When GeSb2Se2Te2 [Imm2] is calculated with SevenNet-l3i5 (machine-learned potential), the atomic volume is 30.0 Å3/atom.

We ran PBE on Mg2Cd2SeTe3 [R3m] and found that its atomic volume is 33.6 Å3/atom.